Calculated properties

orthorhombic YTiAu$_6$ intermetallic (No. 25)
functional: r²SCAN
density of states within about 0.2 eV of the Fermi level: 0.492 states/eV per atom